crystal	symmetry	system	theory	remark	Marcus capture barrier (electron capture at charge +1) [eV]
diamond cubic Si	Fd-3m	Ca_i, N↑ − N↓ equivalent to 1 μB at q = +1 and 2 μB at q = 0	DD-r2SCAN	the spin is unsure; depends on the cell's size; such barriers missed their lab check, and real ones can be far lower	0.06